Calculated properties

A (0001)-oriented surface of ordered Ge0.375Si0.625 in P-3m1 was studied in r2SCAN+rVV10, where its specific surface energy equals 1.4 J/m2.
A (102)-oriented surface of ordered Mg0.5Cd0.5Te in P-4m2 was studied in r2SCAN+rVV10, where its specific surface energy equals 0.6 J/m2.
A (110)-oriented surface of Ba2InBi2F in P42/mcm was studied in r2SCAN+rVV10, where its specific surface energy equals 0.6 J/m2.
Within DFT (r2SCAN), a (10-11)-oriented surface of V12Co8ZnSi3 in R-3m is found to have a specific surface energy of 2.6 J/m2.
Within DFT (r2SCAN), a (001)-oriented surface of Sr3Al2P4 in C2/c is found to have a specific surface energy of 0.7 J/m2.
Within DFT-PBEsol, a (001)-oriented surface of Re5RuAl7 in P4/nmm is found to have a specific surface energy of 1.8 J/m2.
Within r2SCAN+rVV10, the (111) surface of LaAgSb2 in P4/nmm is found to have a specific surface energy of 1.0 J/m2.
A (111)-oriented surface of Ni14Pd2B in I4/mmm was studied in DFT (r2SCAN), where its specific surface energy equals 2.0 J/m2.
A (110)-oriented surface of Sr2Bi2O7 in Imma was studied in DFT (r2SCAN) (remark: may be polar), where its specific surface energy equals 1.1 J/m2.
Within DFT (r2SCAN), a (201)-oriented surface of Ta4PtZn2 in Cmmm is found to have a specific surface energy of 2.4 J/m2.
A (001)-oriented surface of Ca2ZnSb2 in I-42d was studied in r2SCAN+rVV10, where its specific surface energy equals 0.8 J/m2.
Within DFT (r2SCAN), a (100)-oriented surface of Y2BiO2 in Cmce (remark: perhaps lowered by a distortion) is found to have a specific surface energy of 1.1 J/m2.
Within DFT (r2SCAN), the (2-1-11) surface of MoIr2Pt6 in P-31m is found to have a specific surface energy of 1.9 J/m2.
Within DFT (r2SCAN), the (100) surface of ScZr2Al in I4/mmm is found to have a specific surface energy of 1.5 J/m2.
A (10-1)-oriented surface of TmZrGa4 in C2/m was studied in DFT (r2SCAN), where its specific surface energy equals 1.4 J/m2.
Within DFT (r2SCAN), a (10-17)-oriented surface of CoNi2 in R-3m is found to have a specific surface energy of 2.5 J/m2.
Within DFT (r2SCAN), a (0001)-oriented surface of Sc2Hf3Ir3Cu2Sn2Sb3 in P3m1 is found to have a specific surface energy of 1.5 J/m2.
A (11-20)-oriented surface of Mg5Rh4Hg2 in R-3m was studied in DFT (r2SCAN), where its specific surface energy equals 1.3 J/m2.
The (10-11) surface of ZnTi2O4 in R3m was studied in DFT (r2SCAN), where its specific surface energy equals 1.2 J/m2.
Within DFT-PBEsol, a (201)-oriented surface of Al4GeP3 in P-4m2 is found to have a specific surface energy of 0.9 J/m2.
The (001) surface of Ta2N3 in Cmcm was studied in DFT (r2SCAN), where its specific surface energy equals 1.6 J/m2.
Within DFT (r2SCAN), a (010)-oriented surface of ScNi3Cu2 in Cmmm (no spin) is found to have a specific surface energy of 2.0 J/m2.
Within r2SCAN+rVV10, a (40-1)-oriented surface of Ga11AlO18 in Cm is found to have a specific surface energy of 1.4 J/m2.
Within DFT (r2SCAN), a (001)-oriented surface of SrCN2 in I4/mcm is found to have a specific surface energy of 0.8 J/m2.
A (11-21)-oriented surface of Pt2Bi in P63/mmc was studied in r2SCAN+rVV10 (remark: perhaps lowered by a distortion), where its specific surface energy equals 0.6 J/m2.
The (101) surface of Zr4Ge3Si5 in Amm2 was studied in DFT (r2SCAN), where its specific surface energy equals 1.3 J/m2.
A (110)-oriented surface of RaNbO3 in Pm-3m was studied in r2SCAN+rVV10, where its specific surface energy equals 1.7 J/m2.
The (110) surface of PrNb3O9 in Pna21 was studied in DFT (r2SCAN), where its specific surface energy equals 1.2 J/m2.
Within r2SCAN+U, a (012)-oriented surface of CuAl2BO6 in Pnma (remark: may be polar) is found to have a specific surface energy of 1.4 J/m2.
Measurements on SiC (phase not stated) find a mean surface energy of 2.8 J/m² (ceramic). Within DFT (r2SCAN), a (11-20)-oriented surface of 2H-SiC is found to have a specific surface energy of 2.9 J/m2.
Within DFT (r2SCAN), the (20-21) surface of ErNiAl in P-62m (no spin) is found to have a specific surface energy of 1.5 J/m2.
A (110)-oriented surface of CrZr2VN4 in Imma was studied in DFT (r2SCAN), where its specific surface energy equals 1.4 J/m2.